Calculated properties

Within PBEsol, C1 N1 Nb1 Zr1(110) surface (space group P4/mmm, #123) (d_slab = 4.5 Å) is found to have a density of electronic states g(E) within roughly 0.2 eV on either side of the Fermi level of 0.435 states/eV per atom.
Within LDA, the (001) surface of Ni3Sn4 (space group C2/m) (10.0 Å film) is found to have a density of electronic states g(E) within roughly 0.2 eV on either side of the Fermi level of 0.606 states/eV per atom.
The (110) surface of SrMg (space group Pm-3m) (17.8 Å film) was studied in PBE, where its density of electronic states g(E) within roughly 0.2 eV on either side of the Fermi level equals 1.011 states/eV per atom.
A two-dimensional crystal of ordered Hf₀.₅Zr₀.₅SeTe (space group P2/m, #10) (2-layer-thick film) was studied in LDA (VWN), where its density of electronic states g(E) within roughly 0.2 eV on either side of the Fermi level equals 0.205 states/eV per atom.
Al2 Cu1 Ti1(110) surface (space group P4/mmm, #123) (d_slab = 6.0 Å) was studied in PBEsol, where its density of electronic states g(E) within roughly 0.2 eV on either side of the Fermi level equals 0.792 states/eV per atom.
Ag1 Cu1(001) surface (space group P4/nmm, #129) (d_slab = 7.2 Å) was studied in r²SCAN, where its density of electronic states g(E) within roughly 0.2 eV on either side of the Fermi level equals 0.281 states/eV per atom.
Within PBE, Ni1 Si4 Ti1(112̄0) surface (space group R3̄m, #166) (d_slab = 3.6 Å) is found to have a density of electronic states g(E) within roughly 0.2 eV on either side of the Fermi level of 0.491 states/eV per atom.
Within PBEsol, C1 Ta1 Ti1(112̄0) surface (space group P3m1, #156) (d_slab = 7.6 Å) is found to have a density of electronic states g(E) within roughly 0.2 eV on either side of the Fermi level of 0.759 states/eV per atom.
A two-dimensional crystal of 1T-TiSe₂ (space group P3̄m1, #164) (3-layer-thick film) was studied in r²SCAN, where its density of electronic states g(E) within roughly 0.2 eV on either side of the Fermi level equals 0.225 states/eV per atom.
Within r²SCAN, Mo2 W1(010) surface (space group Fmmm, #69) (d_slab = 6.7 Å) is found to have a density of electronic states g(E) within roughly 0.2 eV on either side of the Fermi level of 0.842 states/eV per atom.
orthorhombic NiSi(010) surface (space group Pnma, #62) (d_slab = 8.4 Å) was studied in PBE, where its density of electronic states g(E) within roughly 0.2 eV on either side of the Fermi level equals 0.408 states/eV per atom.
FeB-type TiSi(010) surface (d_slab = 3.6 Å) was studied in PBE, where its density of electronic states g(E) within roughly 0.2 eV on either side of the Fermi level equals 0.812 states/eV per atom.
Ti1 W2(112̄0) surface (space group P3̄m1, #164) (d_slab = 8.9 Å) was studied in PBEsol, where its density of electronic states g(E) within roughly 0.2 eV on either side of the Fermi level equals 1.065 states/eV per atom.
Within SCAN, LuGa3 (space group Pm-3m) (remark: doubtful) is found to have a density of electronic states g(E) within roughly 0.2 eV on either side of the Fermi level of 0.359 states/eV per atom.
Within LDA, Co1 Ni2 Si6(112̄0) surface (space group P3̄m1, #164) (d_slab = 5.7 Å) (remark: doubtful) is found to have a density of electronic states g(E) within roughly 0.2 eV on either side of the Fermi level of 0.501 states/eV per atom.
Within PBEsol, L12 Ni₃Fe is found to have a density of electronic states g(E) within roughly 0.2 eV on either side of the Fermi level of 0.708 states/eV per atom, an average Fermi velocity of 3.369 10⁵ m/s, a spin polarization P close to the Fermi level of -58.48 % and a maximum local spin moment of 2.886 μ_B. Measurements on Ni3Fe (Pm-3m) find an ordered moment of 2.97 μB (Cu3Au type, for Fe, ordered, neutron diffraction).
Al3 Cu1(010) surface (space group R3̄m, #166) (d_slab = 4.2 Å) was studied in PBE (remark: doubtful), where its density of electronic states g(E) within roughly 0.2 eV on either side of the Fermi level equals 0.357 states/eV per atom.
Within r²SCAN, Al3 Cu2(010) surface (space group C2/m, #12) (d_slab = 17.5 Å) is found to have a density of electronic states g(E) within roughly 0.2 eV on either side of the Fermi level of 0.318 states/eV per atom.
Within PBE, Co1 Mo2 S4(110) surface (space group C2/m, #12) (d_slab = 9.2 Å) is found to have a density of electronic states g(E) within roughly 0.2 eV on either side of the Fermi level of 0.623 states/eV per atom.
Within PBEsol, alpha-MoSi₂ is found to have a density of electronic states g(E) within roughly 0.2 eV on either side of the Fermi level of 0.087 states/eV per atom.
A two-dimensional crystal of Te2 Zr1 (space group P3̄m1, #164) (1L) was studied in LDA, where its density of electronic states g(E) within roughly 0.2 eV on either side of the Fermi level equals 0.339 states/eV per atom.
A thin film exposing the (010) face of Ge1 La1 Pt2 Si1 (thickness ≈ 11 Å, indexed as {100} in the underlying tetragonal cell, Sc substituted for the outermost La) was studied in PBE, where its density of electronic states g(E) within roughly 0.2 eV on either side of the Fermi level equals 0.522 states/eV per atom.
Nb(111) surface (space group Im3̄m, #229) (d_slab = 7.6 Å) was studied in optB88-vdW, where its density of electronic states g(E) within roughly 0.2 eV on either side of the Fermi level equals 1.095 states/eV per atom.
Nb1 Si4 Ti1(110) surface (space group F222, #22) (d_slab = 4.1 Å) was studied in r2SCAN+SOC (remark: doubtful), where its density of electronic states g(E) within roughly 0.2 eV on either side of the Fermi level equals 0.663 states/eV per atom.
Within PBE, the (100) surface of CaAg2P2 (space group I4/mmm) (8.4 Å film) (remark: doubtful) is found to have a density of electronic states g(E) within roughly 0.2 eV on either side of the Fermi level of 0.269 states/eV per atom.
Al1 As1 Ga2 Li2(112̄0) surface (space group P3m1, #156) (d_slab = 8.5 Å) was studied in PBE+D3(BJ), where its density of electronic states g(E) within roughly 0.2 eV on either side of the Fermi level equals 0.152 states/eV per atom.
Co1 Fe2 Ni1(100) surface (space group Imm2, #44) (d_slab = 7.4 Å) was studied in r²SCAN, where its density of electronic states g(E) within roughly 0.2 eV on either side of the Fermi level equals 0.866 states/eV per atom, its spin polarization P close to the Fermi level equals -55.23 % and its maximum local spin moment equals 3.111 μ_B.
A thin film exposing the (111) face of Al2 Pd1 (thickness ≈ 14 Å) was studied in rev-vdW-DF2 (remark: doubtful), where its density of electronic states g(E) within roughly 0.2 eV on either side of the Fermi level equals 0.416 states/eV per atom.
Within PBEsol, a thin film exposing the (111) face of Cr (thickness ≈ 11 Å) is found to have a density of electronic states g(E) within roughly 0.2 eV on either side of the Fermi level of 1.005 states/eV per atom.
Within LDA, a thin film exposing the (010) face of Ge1 Si1 Ti1 (film thickness ~8 Å, plane indexed on the ordered lattice, Sn replacing the outermost Ge atoms) is found to have a density of electronic states g(E) within roughly 0.2 eV on either side of the Fermi level of 0.656 states/eV per atom.
Within LDA, B2 Fe1 Ni1(010) surface (space group P2₁/m, #11) (d_slab = 6.0 Å) (remark: doubtful) is found to have a density of electronic states g(E) within roughly 0.2 eV on either side of the Fermi level of 0.491 states/eV per atom.
Hf1 O4 W1(010) surface (space group Cmmm, #65) (d_slab = 13.9 Å) was studied in PBEsol, where its density of electronic states g(E) within roughly 0.2 eV on either side of the Fermi level equals 0.659 states/eV per atom.